orthorhombic Ta2C (Pbcn, orthorhombic) by r2SCAN => vibrational free energy (50 K) 59 meV/atom, vibrational free energy (100 K) 56 meV/atom, vibrational free energy (200 K) 43 meV/atom, vibrational free energy (298 K) 22 meV/atom, vibrational free energy (600 K) -81 meV/atom, vibrational free energy (1000 K) -273 meV/atom
rhombohedral Ta3W(PO4)6 (R3, rhombohedral) by r2SCAN+U => vibrational free energy (50 K) 93 meV/atom, vibrational free energy (100 K) 92 meV/atom, vibrational free energy (200 K) 84 meV/atom, vibrational free energy (298 K) 70 meV/atom, vibrational free energy (600 K) -5 meV/atom, vibrational free energy (1000 K) -154 meV/atom
monoclinic Sr2ZnSbP (P21/m, monoclinic) by r2SCAN+rVV10 => vibrational free energy (50 K) 25 meV/atom, vibrational free energy (100 K) 19 meV/atom, vibrational free energy (200 K) -5 meV/atom, vibrational free energy (298 K) -41 meV/atom, vibrational free energy (600 K) -194 meV/atom, vibrational free energy (1000 K) -456 meV/atom
monoclinic LiBC2O4F2·2H2O (P21/c, monoclinic) by r2SCAN+rVV10 => vibrational free energy (50 K) 158 meV/atom, vibrational free energy (100 K) 157 meV/atom, vibrational free energy (200 K) 149 meV/atom, vibrational free energy (298 K) 136 meV/atom, vibrational free energy (600 K) 71 meV/atom, vibrational free energy (1000 K) -60 meV/atom